Computed values

Crystal & Space group & Theory & Remark & Result \\
\hline
CuS & P63mc & SCAN & - & calculated E$_{g}$ 0.00 eV \\
MgZn$_{2}$C$_{3}$N$_{6}$ & C2/m & HSE06 & doubtful: it includes the strain energy of another functional's geometry & ΔE$_{mix}$ vs. R-3m MgCN$_{2}$ and R-3m ZnCN$_{2}$ 0.188 meV atom⁻¹ \\